DFT results

formula, symmetry, case, functional, result, observed
CsGeF3, R3m, -, r2SCAN+rVV10, mean atomic volume 20.3 Å3/atom, -
Cu1 I2 Tl1, I-4m2, -, r2SCAN+rVV10, mean atomic volume 31.7 Å3/atom, -
ThPb, Fm-3m, -, PBEsol, mass density 11.13 g cm⁻³; Fermi-level density of states 0.35 per eV per atom, "ThPb (tetragonal, related to α-ThSi2, I41/amd): density 12.51 g/cm³ (X-ray density, X-ray powder diffraction)"
Nd2Ti2O7, I-42d, -, r²SCAN, mass density 5.97 g cm⁻³; decomposition energy (negative if stable) 44 meV/atom, Nd2Ti2O7 (P21/m): density 5850 kg/m³
Cl1 H2 O2 Tl3, C2/m, -, vdW-DF-cx, net magnetic moment μ 0.00 μB per atom, -
Ba1 Pt1 Se1, P213, -, HSE06, E_f -1.23 eV/atom, -
Be2 Co1 Ni1, Fm-3m, -, r²SCAN, mass density 6.60 g cm⁻³; decomposition energy (negative if stable) -4 meV/atom; cohesive energy 4.60 eV/atom; Fermi-level density of states 0.33 per eV per atom, -
As2 Os1 Rh1, Pmn21, -, PBEsol, mass density 11.98 g cm⁻³; Fermi-level density of states 0.28 per eV per atom, -
Ac2 O6 Te1 Th2, P4/nmm, -, r²SCAN, mass density 9.13 g cm⁻³; decomposition energy (negative if stable) 36 meV/atom; cohesive energy 7.22 eV/atom, -
Cl21 K11 Na10, Imm2, -, r2SCAN+rVV10, static relative permittivity 7.5, -
F6 Nb1 O2 W1, Cm, -, r2SCAN+rVV10, mean atomic volume 14.7 Å3/atom, -
O4 Sb1 Y1, P2/c, temperature: 300, "Boltzmann equation in PET-MAD, on a structure that the potential relaxed and DFT didn't", "average lattice thermal conductivity at room temperature from the Boltzmann transport equation with a machine-learned potential 6.91 W/(m K); phonon thermal conductivity in the direction of highest conductivity at room temperature from Boltzmann transport calculations with an ML potential 7.78 W/(m K); min. principal κL (300 K, BTE, MLIP) 5.36 W/(m K); lattice thermal conductivity anisotropy ratio κ_max/κ_min at room temperature (BTE, machine-learned potential) 1.45; average lattice thermal conductivity without isotope scattering at room temperature from the Boltzmann transport equation with a machine-learned interatomic potential 6.92 W/(m K); mean relative phonon linewidth at room temperature (BTE, machine-learning potential) 1.6 %", -